Simulation summary

Compound & Space group & Theory & Remark & top zone-centre optical mode [cm-1] \\
\hline
L12 TiNi3 & Pm-3m & MACE-MPA-0 (machine-learned potential) & without LO-TO splitting & 267 \\
Cs4Na4PoTe3 & I4mm & DFT (r2SCAN) & without LO-TO splitting & 177 \\